HSEsol run on YbF₃ (Pnma) (remark: 4f levels left out) finished: calculated energy gap between occupied and unoccupied states = 9.789 eV